Simulation summary

formula, system, method, remark, site-projected s spin magnetisation (PAW sphere) [electrons], p spin population ρp inside the atom's PAW sphere [electrons], d contribution to the atomic spin moment inside the PAW sphere [electrons]
InGaZnO4 in a low-density amorphous state at 5.53 g/cm³, "Zn atom (neighbours O at 1.91, 1.93, 2.07 and 2.08 Å; nearest metal Ga at 2.81 Å; 3.98 Å from the defect) at interstitial H (charge 0; as H on metal; nearest metals Zn at 1.7 Å, In at 2.4 Å, Zn at 2.7 Å, Zn at 3.0 Å and Zn at 3.8 Å)", LAK on r²SCAN geometries, a learned potential made the glass; the structure isn't a minimum in HSE06; this form is never the stable one in HSE06, 0.002, 0.003, 0.007